DFT results

formula, symmetry, method, VBM depth below vacuum [eV]
monoclinic In₂Ti₂O₇ (110), C2/m, r2SCAN meta-GGA, 7.39
tetragonal NiIrSbO₆ (110), P4₂nm, r²SCAN+U, 6.68